First-principles data

At the r²SCAN+rVV10 level, amorphous Al63Mg21Zr16 oxide (remark: a learned potential made the glass) shows a glass-limit thermal conductivity at room temperature from Cahill's formula of 1.3 W m⁻¹ K⁻¹, a κ_min (Cahill-Pohl, high-T limit) of 1.7 W m⁻¹ K⁻¹, a vL of 7.17 km/s and a transverse elastic wave velocity of 3.97 km/s. At the r²SCAN+rVV10 level, glassy 95ZrO2·5SrO (remark: a learned potential made the glass) shows a glass-limit thermal conductivity at room temperature from Cahill's formula of 1.1 W m⁻¹ K⁻¹, a κ_min (Cahill-Pohl, high-T limit) of 1.3 W m⁻¹ K⁻¹, a vL of 6.01 km/s and a transverse elastic wave velocity of 3.13 km/s. At the r²SCAN+rVV10 level, glassy 61.3Y2O3·27.4ZrO2·11.3SiO2 (remark: a learned potential made the glass) shows a glass-limit thermal conductivity at room temperature from Cahill's formula of 1.0 W m⁻¹ K⁻¹, a κ_min (Cahill-Pohl, high-T limit) of 1.2 W m⁻¹ K⁻¹, a vL of 5.83 km/s and a transverse elastic wave velocity of 3.06 km/s. According to r²SCAN+rVV10, glassy Si18C51H31 (mass density 1.798 g cm⁻³) (remark: a learned potential made the glass) has a glass-limit thermal conductivity at room temperature from Cahill's formula of 1.5 W m⁻¹ K⁻¹, a κ_min (Cahill-Pohl, high-T limit) of 1.9 W m⁻¹ K⁻¹, a vL of 7.69 km/s and a transverse elastic wave velocity of 4.50 km/s. According to r²SCAN+rVV10, glassy Ge31Sb33S36 (remark: a learned potential made the glass; its conductivities tend to be high) has a glass-limit thermal conductivity at room temperature from Cahill's formula of 0.39 W m⁻¹ K⁻¹, a κ_min (Cahill-Pohl, high-T limit) of 0.40 W m⁻¹ K⁻¹, a vL of 3.02 km/s and a transverse elastic wave velocity of 1.68 km/s. At the r²SCAN+rVV10 level, amorphous Ge16Ag13Te71 (remark: a learned potential made the glass; its conductivities tend to be high) shows a glass-limit thermal conductivity at room temperature from Cahill's formula of 0.28 W m⁻¹ K⁻¹, a κ_min (Cahill-Pohl, high-T limit) of 0.29 W m⁻¹ K⁻¹, a vL of 2.50 km/s and a transverse elastic wave velocity of 1.34 km/s. At the r²SCAN+rVV10 level, glassy 67In2O3·17Ga2O3·16Al2O3 (remark: a learned potential made the glass) shows a glass-limit thermal conductivity at room temperature from Cahill's formula of 0.97 W m⁻¹ K⁻¹, a κ_min (Cahill-Pohl, high-T limit) of 1.1 W m⁻¹ K⁻¹, a vL of 5.34 km/s and a transverse elastic wave velocity of 2.71 km/s. According to r²SCAN+rVV10, glassy Ge15Sb34Se51 (remark: a learned potential made the glass; its conductivities tend to be high) has a glass-limit thermal conductivity at room temperature from Cahill's formula of 0.27 W m⁻¹ K⁻¹, a κ_min (Cahill-Pohl, high-T limit) of 0.28 W m⁻¹ K⁻¹, a vL of 2.35 km/s and a transverse elastic wave velocity of 1.25 km/s. According to r²SCAN+rVV10, amorphous Si56Li29Y15 oxide (remark: a learned potential made the glass) has a glass-limit thermal conductivity at room temperature from Cahill's formula of 1.1 W m⁻¹ K⁻¹, a κ_min (Cahill-Pohl, high-T limit) of 1.3 W m⁻¹ K⁻¹, a vL of 5.75 km/s and a transverse elastic wave velocity of 3.22 km/s. At the r²SCAN+rVV10 level, amorphous Si61Sr39 oxide (remark: a learned potential made the glass) shows a glass-limit thermal conductivity at room temperature from Cahill's formula of 0.88 W m⁻¹ K⁻¹, a κ_min (Cahill-Pohl, high-T limit) of 0.97 W m⁻¹ K⁻¹, a vL of 4.97 km/s and a transverse elastic wave velocity of 2.72 km/s. At the r²SCAN+rVV10 level, amorphous As30Sb15Ga5Se50 (remark: a learned potential made the glass; its conductivities tend to be high) shows a glass-limit thermal conductivity at room temperature from Cahill's formula of 0.28 W m⁻¹ K⁻¹, a κ_min (Cahill-Pohl, high-T limit) of 0.29 W m⁻¹ K⁻¹, a vL of 2.35 km/s and a transverse elastic wave velocity of 1.26 km/s. According to r²SCAN+rVV10, glassy Ge36Si27Te37 (remark: a learned potential made the glass; its conductivities tend to be high) has a glass-limit thermal conductivity at room temperature from Cahill's formula of 0.41 W m⁻¹ K⁻¹, a κ_min (Cahill-Pohl, high-T limit) of 0.43 W m⁻¹ K⁻¹, a vL of 3.32 km/s and a transverse elastic wave velocity of 1.89 km/s. According to r²SCAN+rVV10, glassy Ge14Sb37S49 (remark: a learned potential made the glass; its conductivities tend to be high) has a glass-limit thermal conductivity at room temperature from Cahill's formula of 0.34 W m⁻¹ K⁻¹, a κ_min (Cahill-Pohl, high-T limit) of 0.34 W m⁻¹ K⁻¹, a vL of 2.67 km/s and a transverse elastic wave velocity of 1.49 km/s. According to r²SCAN+rVV10, glassy 45Bi2O3·21.7La2O3·33.3HfO2 (remark: a learned potential made the glass) has a glass-limit thermal conductivity at room temperature from Cahill's formula of 0.53 W m⁻¹ K⁻¹, a κ_min (Cahill-Pohl, high-T limit) of 0.55 W m⁻¹ K⁻¹, a vL of 3.16 km/s and a transverse elastic wave velocity of 1.70 km/s. According to r²SCAN+rVV10, glassy Ge49Te51 (remark: a learned potential made the glass; its conductivities tend to be high) has a glass-limit thermal conductivity at room temperature from Cahill's formula of 0.31 W m⁻¹ K⁻¹, a κ_min (Cahill-Pohl, high-T limit) of 0.32 W m⁻¹ K⁻¹, a vL of 2.64 km/s and a transverse elastic wave velocity of 1.46 km/s. According to r²SCAN+rVV10, amorphous Si59C41 at 2.348 g/cm³ (remark: a learned potential made the glass) has a glass-limit thermal conductivity at room temperature from Cahill's formula of 1.3 W m⁻¹ K⁻¹, a κ_min (Cahill-Pohl, high-T limit) of 1.7 W m⁻¹ K⁻¹, a vL of 8.40 km/s and a transverse elastic wave velocity of 5.36 km/s. According to r²SCAN+rVV10, glassy Hf0.8Zr0.11Mg0.09O1.057N0.569 (remark: a learned potential made the glass) has a glass-limit thermal conductivity at room temperature from Cahill's formula of 0.92 W m⁻¹ K⁻¹, a κ_min (Cahill-Pohl, high-T limit) of 1.0 W m⁻¹ K⁻¹, a vL of 4.96 km/s and a transverse elastic wave velocity of 2.54 km/s. According to r²SCAN+rVV10, glassy 90ZrO2·5GeO2·5HfO2 (remark: a learned potential made the glass) has a glass-limit thermal conductivity at room temperature from Cahill's formula of 1.1 W m⁻¹ K⁻¹, a κ_min (Cahill-Pohl, high-T limit) of 1.3 W m⁻¹ K⁻¹, a vL of 5.93 km/s and a transverse elastic wave velocity of 3.04 km/s. At the r²SCAN+rVV10 level, glassy C70H30 (at.%, mass density 2.425 g cm⁻³) (remark: a learned potential made the glass; the glass is under strong stress) shows a glass-limit thermal conductivity at room temperature from Cahill's formula of 2.0 W m⁻¹ K⁻¹, a κ_min (Cahill-Pohl, high-T limit) of 4.8 W m⁻¹ K⁻¹, a vL of 13.2 km/s and a transverse elastic wave velocity of 7.73 km/s. According to r²SCAN+rVV10, glassy Si0.64Zr0.17Ca0.1Al0.09O1.172N0.456 (remark: a learned potential made the glass) has a glass-limit thermal conductivity at room temperature from Cahill's formula of 1.1 W m⁻¹ K⁻¹, a κ_min (Cahill-Pohl, high-T limit) of 1.4 W m⁻¹ K⁻¹, a vL of 6.50 km/s and a transverse elastic wave velocity of 3.62 km/s. At the r²SCAN+rVV10 level, glassy 84Al2O3·16Nb2O5 (remark: a learned potential made the glass) shows a glass-limit thermal conductivity at room temperature from Cahill's formula of 1.4 W m⁻¹ K⁻¹, a κ_min (Cahill-Pohl, high-T limit) of 1.8 W m⁻¹ K⁻¹, a vL of 7.45 km/s and a transverse elastic wave velocity of 4.10 km/s. At the r²SCAN+rVV10 level, glassy 25La2O3·21.9Nb2O5·43.8ZrO2·9.4Bi2O3 (remark: a learned potential made the glass) shows a glass-limit thermal conductivity at room temperature from Cahill's formula of 0.80 W m⁻¹ K⁻¹, a κ_min (Cahill-Pohl, high-T limit) of 0.87 W m⁻¹ K⁻¹, a vL of 4.56 km/s and a transverse elastic wave velocity of 2.38 km/s. According to r²SCAN+rVV10, glassy 36.1Al2O3·63.9HfO2 (remark: a learned potential made the glass) has a glass-limit thermal conductivity at room temperature from Cahill's formula of 1.1 W m⁻¹ K⁻¹, a κ_min (Cahill-Pohl, high-T limit) of 1.3 W m⁻¹ K⁻¹, a vL of 5.61 km/s and a transverse elastic wave velocity of 2.92 km/s. At the r²SCAN+rVV10 level, glassy Ge47Te36Se17 (remark: a learned potential made the glass; its conductivities tend to be high) shows a glass-limit thermal conductivity at room temperature from Cahill's formula of 0.31 W m⁻¹ K⁻¹, a κ_min (Cahill-Pohl, high-T limit) of 0.32 W m⁻¹ K⁻¹, a vL of 2.57 km/s and a transverse elastic wave velocity of 1.43 km/s.